Calculated properties

Task: estimate the r2SCAN result for Al6N3O (space group P3m1, trigonal).
Answer: atomic volume 11.8 Å³ per atom

Task: estimate the r2SCAN result for B4CoNa2Rh4 (space group Fmmm, orthorhombic).
Answer: atomic volume 12.8 Å³ per atom

Q: What does r²SCAN+rVV10 give for BaMn2Sb2 (space group I4/mmm, tetragonal)?
A: The atomic volume is 27.7 Å³ per atom.

Q: What does r²SCAN+rVV10 give for AgAs2Mn5 (space group Amm2, orthorhombic)?
A: The atomic volume is 16.0 Å³ per atom.

Task: estimate the r²SCAN+rVV10 result for La2PuTh2 (space group I4/mmm, tetragonal).
Answer: maximum local magnetic moment 5.95 μB, J_s 0.48 T, magnitude of the spin polarization at the Fermi level 46 % and energy advantage of parallel spin alignment over the best alternative arrangement 104.1 meV per magnetic atom

Task: estimate the r2SCAN result for CoMn3Si4(11-20) (space group R3, rhombohedral).
Answer: E_surf 1.75 J/m^2

Q: What does r2SCAN give for CaGe4In3 (space group P3m1, trigonal)?
A: The enthalpy of formation is -0.20 eV atom⁻¹.

Task: estimate the derived from G0W0@HSE06 result for Cs4S5V (space group C2/m, monoclinic) (start: HSE06).
Answer: band gap increase from HSE06 to G0W0 1.12 eV